Task: estimate the DFT (r2SCAN) result for La2O2Te [I4/mmm].
Answer: nearest neighbours (La–O) 2.39 Å and nearest neighbours (La–Te) 3.59 Å

Task: estimate the DFT (r2SCAN) result for Sr2ZnN2 [I4/mmm].
Answer: nearest neighbours (Zn–N) 1.82 Å and nearest neighbours (Sr–N) 2.54 Å

Q: What does r²SCAN+rVV10 give for Au2(SeO3)2(SeO4) [Cmc21]?
A: The nearest neighbours (Se–O) is 1.61 Å and the nearest neighbours (Au–O) is 1.98 Å.

Task: estimate the r²SCAN+rVV10 result for PaHS2 [R3m].
Answer: nearest neighbours (Pa–H) 2.19 Å and nearest neighbours (Pa–S) 2.73 Å